{"formula": "Ru(0001)-(2×2) with 0.25 ML of O in hcp sites", "case": "surface Ru atom (bonded to 9 Ru, and to F of the adsorbate; 1.2 Å below the adsorbate-free surface's top heavy atom; one of 2 alike) beside intact adsorbed TiF4, adsorbate coverage of 0.99 per nm²", "xc": "r²SCAN on r²SCAN+rVV10 geometries", "remark": "a bond of the surface opens", "Bader charge on Ru in the ground state [e]": 0.19, "Bader charge of Ru with the core hole (hole charge included) [e]": -0.11, "range (max − min) of Ru 3d5/2 shifts over like atoms in the initial-state approximation [eV]": 0.17}